HSE12s gives a 2D slab of ordered GeSe0.5Te0.5 (uniaxial strain of +1.5% parallel to the shortest primitive vector) (remark: doubtful) a valence band maximum below the vacuum level of 4.4 eV.